* ordered Si0.25Ge0.75O2 [Cmmm]: GGA-PBE total energy with respect to the Immm-ordered phase -2.421 meV atom⁻¹